DFT results

gaseous SbMe2(NEtMe)⁺ (doublet, cation of: (ethylmethylamido)dimethylantimony) was studied in ωB97X-D3(BJ), where its Hirshfeld charge q(Sb) equals 0.50 e, its Hirshfeld group charge of each methyl ligand equals 0.01 e, its Hirshfeld partial charge on the ethylmethylamino group equals 0.47 e, its Hirshfeld atomic spin population of antimony equals 0.08, its Hirshfeld spin population per CH3 ligand equals 0.02 and its Hirshfeld spin population of the ethylmethylamido group equals 0.86.